Hf3Os2Ir (space group P-3m1)
functional: r2SCAN
shear modulus: 40 GPa
Young's modulus: 113 GPa

BaPdTeO5 (space group Imma)
functional: r2SCAN+rVV10
shear modulus: 47 GPa
Young's modulus: 124 GPa

Re3Os4Pd (space group P-6m2), nonmagnetic calculation
functional: r2SCAN
shear modulus: 219 GPa
Young's modulus: 553 GPa

RbS (space group P-62m)
functional: r2SCAN+rVV10
shear modulus: 8 GPa
Young's modulus: 22 GPa

PbPdF6 (space group R-3)
functional: r2SCAN
shear modulus: 26 GPa
Young's modulus: 68 GPa

GdTa4C5 (space group C2/m)
functional: r2SCAN
shear modulus: 184.9 GPa
Young's modulus: 451 GPa

V2ReIr (space group Fm-3m), nonmagnetic calculation
functional: r2SCAN
shear modulus: 114 GPa
Young's modulus: 302 GPa

Lu3RhPt2Sn3 (space group P-62m)
functional: r2SCAN
shear modulus: 55 GPa
Young's modulus: 145 GPa

SrLaAu2Si2 (space group P-6m2), nonmagnetic calculation
functional: r2SCAN
shear modulus: 37 GPa
Young's modulus: 96 GPa

L12 ZrPt3
functional: PBE
shear modulus: 103.6 GPa
Young's modulus: 269 GPa

MgB12S6 (space group R-3m), nonmagnetic calculation
functional: PBE
shear modulus: 77 GPa
Young's modulus: 190 GPa

CaPdAs (space group P6_3/mmc)
functional: r2SCAN
shear modulus: 30 GPa
Young's modulus: 79 GPa

Cs3Fe2W9O30 (space group P1)
functional: r2SCAN+U
shear modulus: 41 GPa
Young's modulus: 109 GPa

Ti2Al5Si (space group P-4m2)
functional: PBE
shear modulus: 95 GPa
Young's modulus: 221 GPa

RbCoGe2O6 (space group P-31m)
functional: r2SCAN+rVV10
shear modulus: 43 GPa
Young's modulus: 110 GPa

Tl2SnTe2 (space group P-3m1)
functional: r2SCAN+rVV10
shear modulus: 13.4 GPa
Young's modulus: 34.3 GPa

Mg2Ag5Ga3 (space group R-3m)
functional: PBE
shear modulus: 18 GPa
Young's modulus: 48 GPa

Na2NiO2 (space group I4/mmm)
functional: r2SCAN+rVV10
shear modulus: 30 GPa
Young's modulus: 77 GPa

Ba2Rh9Cd2In6 (space group R-3m)
functional: r2SCAN
shear modulus: 52 GPa
Young's modulus: 135 GPa

GdNi3B2 (space group P6/mmm)
functional: r2SCAN
shear modulus: 89 GPa
Young's modulus: 231 GPa

LuB3O6 (space group R3)
functional: r2SCAN
shear modulus: 85 GPa
Young's modulus: 222 GPa

ordered Hf0.5Zr0.5SiSe (space group P4/nmm)
functional: r2SCAN
shear modulus: 48 GPa
Young's modulus: 115 GPa

CsPr2Ag3Te5 (space group Cmcm)
functional: r2SCAN+rVV10
shear modulus: 19 GPa
Young's modulus: 48 GPa

Ni3N (space group P6322)
functional: r2SCAN
shear modulus: 79 GPa
Young's modulus: 213 GPa